Computed values

| compound | functional | valence offset (film less substrate) [eV] | conduction offset (film less substrate) [eV] |
|---|---|---|---|
| P4/nmm BiOI(001) on Fm-3m NaBr(100) | r2SCAN+rVV10 with HSE06 band edges | -0.0351 | -3.36 |